Computed values

r²SCAN on HSE06 geometries gives the vacancy-O pair (V(B)–O(N)) in cubic boron nitride (charge +1, spin 3/2, about C3v symmetry, nucleus: B with 4 N at 1.56 to 1.57 Å, 3.81 Å from the atom with the most spin, mean of 3 alike) (remark: a state with opposed spins is lower; not HSE06's ground state; in a test radical the isotropic part was over 25% off the all-electron value) an a_iso(¹¹B) of 0.52 MHz and a b(¹¹B) (A∥ = a + 2b) of 0.48 MHz.